Calculated properties

* BaWF6 (Fm-3m): PBEsol (remark: doubtful: the average over energy may be far from the value at the Fermi level itself, and can even change the other way) DOS near E_F (about ±0.2 eV) 1.919 states/eV per atom
* InKS (Pnma, no. 62): PET-OMAD-S (machine-learned potential) (remark: without LO-TO splitting) highest phonon wavenumber at q = 0 (without LO–TO splitting) 213 cm⁻¹
* Al₆NiRu₅ (P4/mmm, no. 123): PBEsol (remark: without LO-TO splitting) highest phonon wavenumber at q = 0 (without LO–TO splitting) 372 cm⁻¹
* CuCa (Cmcm, no. 63), fixed SrCu cell: BEEF-vdW calculated bandgap energy 0.00 eV
* Cu₂Al₂S₂TeSe (Cm, no. 8): HSE06 volume 19.7 Å3/atom
* Cd₂MgSe₃ (Cc, no. 9): r2SCAN (remark: without LO-TO splitting) highest phonon wavenumber at q = 0 (without LO–TO splitting) 286 cm⁻¹
* AlAuS₂ (P4₂/m, no. 84): r2SCAN+D3(BJ) formation energy -0.79 eV/atom
* TlKH₂Br₄ (I422, no. 97): PBEsol (remark: without LO-TO splitting) highest phonon wavenumber at q = 0 (without LO–TO splitting) 969 cm⁻¹
* InSrCsBr₆ (P312, no. 149): vdW-DF3-opt2 m_e* 0.61 m_0
* Pb₂Tl₂S₃ (C2/m, no. 12): r2SCAN average nearest-neighbor distance around Pb (CN = 5) 2.924 angstrom
* Ag₅Rh (P4/mmm, no. 123): LDA DOS near E_F (about ±0.2 eV) 0.710 states/eV per atom, spin polarization near E_F -15.00 %, maximum site-projected spin moment 0.293 Bohr magnetons
* Pd3Cu2Ge (Cmmm), -3% uniaxial strain along [010]: AM05 volume 13.3 Å3/atom
* MoNbTiSi₅ (P4/mmm, no. 123): PBEsol formation energy -0.10 eV/atom
* As2OSeS (P1), -2.4% biaxial strain in the (010) plane: r2SCAN+D3(BJ) minimum optical phonon frequency ω_min at the Γ point (imaginary modes negative) 51.89 cm⁻¹
* AlGa₂NSb₂ (I-4m2, no. 119): HSE06 DOS near E_F (about ±0.2 eV) 0.322 states/eV per atom
* InAu₃ (Pm-3m, no. 221): HSE06 minimum optical phonon frequency ω_min at the Γ point (imaginary modes negative) 52.29 cm⁻¹
* Sn₂CdBeAs₄ (I-4, no. 82): PBEsol G_H 31.19 GPa, Young's modulus (Voigt–Reuss–Hill average) 79.82 GPa, C11 86.71 GPa, C12 47.06 GPa, C13 46.03 GPa, C33 91.16 GPa
* Ag₂LaSrP₂ (P-3m1, no. 164): HSE06 C33 90.72 GPa, C44 35.23 GPa, Voigt-Reuss-Hill Poisson ratio ν_VRH 0.263, v_L (polycrystal) 4.526 km/s, polycrystalline transverse sound velocity 2.567 km/s, Debye temperature from elastic wave velocities 299.0 K
* In₄Mo (Im-3m, no. 229): PBEsol+DMFT calculated bandgap energy 0.00 eV
* Pb₄SSeTe₂ (R3m, no. 160): HSE06 volume 35.4 Å3/atom
* Ba2ZrHfO6 (P4/mmm): MS0 volume 14.7 Å3/atom
* Ti3TaMoAl (I4/mmm): HISS DOS near E_F (about ±0.4 eV) 0.915 states/eV per atom
* Y₄O₄I₃Br (Cm, no. 8): rVV10 minimum optical phonon frequency ω_min at the Γ point (imaginary modes negative) 16.12 cm⁻¹
* K₂H₂S (C2/c, no. 15): PBEsol+SOC G_H 8.99 GPa, Young's modulus (Voigt–Reuss–Hill average) 23.48 GPa, Voigt-Reuss-Hill Poisson ratio ν_VRH 0.306, v_L (polycrystal) 4.143 km/s, polycrystalline transverse sound velocity 2.189 km/s